First-principles data

| crystal | symmetry | method | result |
|---|---|---|---|
| FeH₂P₃O₁₀ | P2₁/c | HSE06 | largest sphere-integrated Fe moment magnitude 4.08 Bohr magnetons |
| Pd₆BaO₁₂ | C2/m | HSE06 | largest sphere-integrated Pd moment magnitude 0.32 Bohr magnetons; largest sphere-integrated O moment magnitude 0.11 Bohr magnetons |
| NiSnF₆·6H₂O | R-3 | HSE06 | largest sphere-integrated Ni moment magnitude 1.75 Bohr magnetons |
| LaCe5N6 | C2/m | HSE06 | largest sphere-integrated Ce moment magnitude 0.87 Bohr magnetons |
| Ac2MgIrO6 | P21/c | HSE06 | largest sphere-integrated Ir moment magnitude 0.50 Bohr magnetons |
| cubic perovskite VBaO₃ | - | HSE06 | largest sphere-integrated V moment magnitude 0.83 Bohr magnetons |
| TaMnCa₂O₆ | P-1 | HSE06 | largest sphere-integrated Mn moment magnitude 3.29 Bohr magnetons |
| MoMgF₆ | C2/m | HSE06 | largest sphere-integrated Mo moment magnitude 1.10 Bohr magnetons |
| Na3U2TiN6 | C2/m | HSE06 | largest sphere-integrated U moment magnitude 0.87 Bohr magnetons |
| PdRb₃F₆ | P2₁/c | HSE06 | largest sphere-integrated Pd moment magnitude 0.62 Bohr magnetons; largest sphere-integrated F moment magnitude 0.12 Bohr magnetons |
| TiInCs₂Br₆ | C2/m | HSE06 | largest sphere-integrated Ti moment magnitude 0.88 Bohr magnetons |
| Mg₃Ti₄P₆O₂₄ | P-1 | HSE06 | largest sphere-integrated Ti moment magnitude 0.69 Bohr magnetons |
| Fr₂CuCr₄O₁₄·2H₂O | P-1 | HSE06 | largest sphere-integrated Cu moment magnitude 0.78 Bohr magnetons |
| In2CrSbO8 | Cmmm | HSE06 | largest sphere-integrated Cr moment magnitude 1.05 Bohr magnetons; largest sphere-integrated O moment magnitude 0.12 Bohr magnetons |
| Cs2NaV3F12 | R-3 | HSE06 | largest sphere-integrated V moment magnitude 1.51 Bohr magnetons |
| VBa₃S₅ | Pnma | HSE06 | largest sphere-integrated V moment magnitude 0.87 Bohr magnetons |